Simulation summary

Q: What does DFT (r2SCAN) give for an O atom (bonded to 1 In and 3 Zn; 3.69 Å from the defect) at interstitial H (charge -1; as a hydroxyl; nearest metals Zn at 2.4 Å, Zn at 2.4 Å, Zn at 2.7 Å, Zn at 2.7 Å and Zn at 3.0 Å) in In-Zn-O in the amorphous phase (In:Zn at. ratio 1:5) (remark: such values missed their lab check; a learned potential made the glass; it may ionize in a larger cell; metals trap two of the electrons, and in HSE06 such forms are almost never as stable as charge +1; includes a lasting rearrangement of the glass)?
A: The C_Q(¹⁷O) is 3.59 MHz and the electric field gradient asymmetry parameter is 0.48.